| Crystal | Symmetry | Case | Method | Calculated band gap E_g [eV] |
|---|---|---|---|---|
| HfZrMo | - | (100) slab, approx. thickness 8 Å, Sc instead of the outermost Zr | DFT-HSE06 | 0.00 |
| EuPdGe3 | I4mm | (100) surface, 4.4 Å film | HISS | 0.00 |
| GaGe2Sb | I-42d | (110) surface, 6.3 Å film | DFT (LDA) | 0.00 |
| RbDyO2 | R-3m, rhombohedral | - | DFT-HSE06 | 0.00 |
| ZrTiS2Se2 | P2/m | - | HSEsol | 0.37 |
| RbCuCl3 | I4/mcm, tetragonal | (100) facet, 10.5 Å thick film | BEEF-vdW | 0.00 |
| NaCu3ZrSe2S2 | Cmm2, orthorhombic | - | DD-RSH-CAM+SOC | 3.30 |
| Ir6Zn3Al2Ga | Cmmm, orthorhombic | - | DFT-r2SCAN | 0.00 |